DFT results

Q: What does DFT-PBE give for SiNb2N3 (space group P-3m1) (-2.4% isotropic strain within the (0001) plane)?
A: The out-of-plane strain ε⊥ for the (0001) orientation is 1.180 %.

Task: estimate the DFT-PBE result for rosiaite-type strontium metaantimonate (-3.6% isotropic strain within the (0001) plane).
Answer: out-of-plane strain ε⊥ for the (0001) orientation 3.453 %

Task: estimate the DFT-PBEsol result for CrNbCSi (space group R3m) (-0.8% isotropic strain within the (0001) plane).
Answer: out-of-plane strain ε⊥ for the (0001) orientation 0.700 %

Q: What does PBE+D3(BJ) give for In4TeSe2S (space group R3m) (-1.5% isotropic strain within the (0001) plane)?
A: The out-of-plane strain ε⊥ for the (0001) orientation is 1.145 %.

Q: What does PBE+D3(BJ) give for W3VS7Se (space group P3m1) (-2.4% isotropic strain within the (0001) plane)?
A: The out-of-plane strain ε⊥ for the (0001) orientation is 0.787 %.

Task: estimate the PBE+D3(BJ) result for TaWSSe3 (space group P3m1) (-0.75% biaxial strain in the (0001) plane).
Answer: out-of-plane strain ε⊥ for the (0001) orientation 0.202 %

Task: estimate the DFT-PBE result for Cs6OBr4 (space group R-3c) (+0.8% biaxial strain in the (0001) plane).
Answer: out-of-plane strain ε⊥ for the (0001) orientation -0.403 %

Task: estimate the DFT-PBEsol result for LaY3O6 (space group R3) (+1.2% isotropic strain within the (0001) plane).
Answer: out-of-plane strain ε⊥ for the (0001) orientation -1.287 %